[vdW-DF-cx] NiFe, (110)-cut slab, approximately 10 Å thick, {110} in cubic notation: WF = 3.90 eV
[HSE12] IrCo(10-11) [R-3m, #166], 4.5 Å thick (remark: doubtful: the cells may be in different spin or electronic states, so their differences needn't come from the stated change): WF = 4.95 eV
[r2SCAN meta-GGA] HfAuZn4(11-20) [P6/mmm, #191], 4.3 Å thick: WF = 4.30 eV
[optB88-vdW] VRh5, (010) film, about 11 Å thick: WF = 5.07 eV
[GGA-PBEsol] Y2SbTe(11-20) [R-3m, #166], 4.3 Å thick: WF = 3.41 eV
[r²SCAN+SOC] BaCaZn(110) [P4/nmm, #129], 8.1 Å thick: WF = 2.56 eV
[HSE12] V2Sn(101) [I4/mmm, #139], 12.1 Å thick: WF = 3.40 eV
[r²SCAN+SOC] ε-Au3In(001), 20.5 Å thick: WF = 4.66 eV